DFT results

GGA-PBEsol gives FeAlGe (P4/nmm) ([110]–[001] shear strain: +6.75%) (remark: without LO-TO splitting) a highest phonon wavenumber at q = 0 (without LO–TO splitting) of 356 1/cm.
GGA-PBEsol gives MgWO4 (Cmcm) (remark: without LO-TO splitting) a highest phonon wavenumber at q = 0 (without LO–TO splitting) of 975 1/cm. Experiment gives MgWO4 (wolframite, P2/c) a highest zone-centre phonon of 916.8 cm⁻¹ (highest Raman-active mode (Ag); infrared modes not listed, Raman spectroscopy).
GGA-PBEsol gives Cu2Zn3 (R-3m) (remark: without LO-TO splitting) a highest phonon wavenumber at q = 0 (without LO–TO splitting) of 207 1/cm.
GGA-PBEsol predicts that alpha-NaFeO2-type SrHfN2 (remark: without LO-TO splitting) has a highest phonon wavenumber at q = 0 (without LO–TO splitting) of 604 1/cm.